Crystal; Space group; Theory; Remark; Largest atomic magnetic moment [μB]
Ca₇BeMn₈Te₈O₄₈; No. 1; r²SCAN+U; the magnetic order is undecided; 2.62